Calculated properties

[HSEsol] MgCdSTe in P3m1, uniaxial strain ε = +0.5% along [0001]: calculated minimum direct band gap = 1.450 eV, strain energy per atom = 0.083 meV per atom, tension-positive uniaxial stress = 0.308 GPa
[TM] NaIn2GaI4 in P2/m, uniaxial strain ε = +1.5% along [001] (remark: doubtful: the differences between the cells may be largely numerical noise or rounding): strain energy per atom = 0.211 meV per atom, tension-positive uniaxial stress = 0.154 GPa
[r2SCAN+rVV10] Ni3In2Ge in P6/mmm: average DOS within approximately ±0.2 eV of the Fermi level = 0.531 states/eV per atom
[r2SCANh] Ac2Lu2Te5S in Cm, -2.4% biaxial strain in the (010) plane: calculated minimum direct band gap = 1.435 eV